Calculated properties

formula & symmetry & case & functional & remark & result \\
\hline
gaseous Ga(acac)2⁻ & - & rearranged, anion of: bis(acetylacetonato)gallium & ωB97M-V//ωB97X-D3(BJ) & - & multiplicity of the most stable spin state 1 \\
cubic Cu (copper) & Fm-3m & substrate-free layer, 0.72 nm thick, parallel to the (100) plane, 4-atomic-layer slab, ordered F adsorption on the top side at a coverage of 7.8 × 10¹⁴ atoms/cm², conduction along [001] at 300 K & PBEsol on rescaled r2SCAN geometries & not checked against measurements & ballistic conductance per unit width G/W 5.74 G₀/nm; ballistic electrical conductance divided by cross-section area 0.624 ×10¹⁵ S/m²; ballistic conductance per unit area relative to bulk 0.558; fraction of bulk conductivity at the same constant scattering time 0.362; ballistic conductance normalised by that of the bare film for the same transport direction 0.553 \\
monoclinic hafnium oxide & - & substitutional Te impurity at the O site (Te$_{\mathrm{O}}$), O sublattice position coordinated by 4 Hf atoms, mean separation 2.20 Å, total spin magnetization 1 μB (charge state +5), 0 μB (charge state +4), metastable state of the +4 defect & hybrid DFT (HSE06) & it has rearranged away from the named sites; one charge is never the lowest (negative U); an unsure charge correction; the host also self-traps holes; such barriers missed their lab check, and real ones can be far lower & E$_b$,p (classical, CC diagram, q = +4 before capture) 0.02 eV; Marcus barrier height for hole trapping at the defect with charge +4 0.02 eV \\
amorphous SiO$_2$ with 4.1×10¹⁴ OH/cm² & - & reaction O-[C6H15Si]* + MoO2Cl2 → O-MoOCl2(O[C6H15Si])* at a full inhibitor layer of butyl(dimethylamino)dimethylsilane (bound by SiMe2(nBu)(NMe2) + H* → SiC6H15* + C2H7N; 2.1 per nm²), less one molecule per cell,, 1.45 nm² surface unit cell & r2SCAN+rVV10 & not checked against measurements; an unconfirmed saddle; one patch of a glass that a learned potential made; the slab has a lower form & transition-state energy relative to the separated reactants 0.83 eV; surface reaction barrier starting from the adsorbed state 1.51 eV \\